Calculations on Cd3 Se4 Te1 Zn2 (C2) with r²SCAN yield a D_calc of 5.54 g cm⁻³, a signed distance to the hull of all other phases (positive above) of 19 meV atom⁻¹ and a cohesive energy (E_coh) of 2.59 eV per atom.
With r²SCAN, we obtain for NbNiAl (Amm2) a D_calc of 7.02 g cm⁻³, a signed distance to the hull of all other phases (positive above) of 34 meV atom⁻¹, a cohesive energy (E_coh) of 5.36 eV per atom and a DOS at the Fermi level of 0.76 per eV per atom.
With r²SCAN+rVV10, we obtain for ilmenite-type ZnSnO3 (R-3) a D_calc of 6.81 g cm⁻³, a signed distance to the hull of all other phases (positive above) of 47 meV atom⁻¹ and a cohesive energy (E_coh) of 4.49 eV per atom.
Calculations on Cu3 Mg2 Zn1 (P63/mmc) with r²SCAN+rVV10 yield a D_calc of 5.92 g cm⁻³, a signed distance to the hull of all other phases (positive above) of -3 meV atom⁻¹, a cohesive energy (E_coh) of 3.11 eV per atom and a DOS at the Fermi level of 0.34 per eV per atom.
With r²SCAN, we obtain for Bi2 O11 Zr4 (C2/c) a D_calc of 6.22 g cm⁻³, a signed distance to the hull of all other phases (positive above) of 66 meV atom⁻¹ and a cohesive energy (E_coh) of 6.40 eV per atom.
Calculations on Chevrel-phase HgMo6Se8 with r²SCAN yield a D_calc of 7.24 g cm⁻³, a signed distance to the hull of all other phases (positive above) of 53 meV atom⁻¹ and a cohesive energy (E_coh) of 4.18 eV per atom.
Calculations on BiSbS3 (Pnma) with r²SCAN+rVV10 yield a D_calc of 5.68 g cm⁻³, a signed distance to the hull of all other phases (positive above) of 4 meV atom⁻¹ and a cohesive energy (E_coh) of 3.30 eV per atom.
With r²SCAN+rVV10, we obtain for Cd1 In1 P1 Se1 (R3m) a D_calc of 5.22 g cm⁻³, a signed distance to the hull of all other phases (positive above) of 18 meV atom⁻¹ and a cohesive energy (E_coh) of 3.08 eV per atom.
Calculations on Pd4 Ti3 (Cmcm) with r²SCAN yield a D_calc of 8.75 g cm⁻³, a signed distance to the hull of all other phases (positive above) of 5 meV atom⁻¹, a cohesive energy (E_coh) of 4.94 eV per atom and a DOS at the Fermi level of 0.69 per eV per atom.
With r²SCAN, we obtain for Cr3 Si1 Ta2 (P63/mmc) a D_calc of 11.14 g cm⁻³, a signed distance to the hull of all other phases (positive above) of 19 meV atom⁻¹, a cohesive energy (E_coh) of 5.43 eV per atom and a DOS at the Fermi level of 0.31 per eV per atom.
Calculations on Ga15MoSe40 (P1) with r²SCAN+rVV10 yield a D_calc of 4.97 g cm⁻³, a signed distance to the hull of all other phases (positive above) of 71 meV atom⁻¹ and a cohesive energy (E_coh) of 3.28 eV per atom.
With PBEsol, we obtain for Ti8ON3 (C2/m) a D_calc of 5.07 g cm⁻³, a signed distance to the hull of all other phases (positive above) of 47 meV atom⁻¹ and a DOS at the Fermi level of 1.01 per eV per atom.